DFT results

r²SCAN gives In on Zn's site in ZnTe (F-43m) (charge +1) an on-site force constant of In (in any direction) of 7.6 eV/Å².